AgGaPd2Sc4 [#166] by r²SCAN => hyperbolic window width 0.00 eV, average interband contribution to Im(ε) in the 800–2500 nm range 22
Ba2In4Pd3Rh [#115] by r²SCAN => hyperbolic window width 0.00 eV, average interband contribution to Im(ε) in the 800–2500 nm range 39
Ca4Au3As [I4/mmm] by r²SCAN => hyperbolic window width 0.00 eV, average interband contribution to Im(ε) in the 800–2500 nm range 11
AgLaSn2 [#63] by r²SCAN => hyperbolic window width 0.00 eV, average interband contribution to Im(ε) in the 800–2500 nm range 38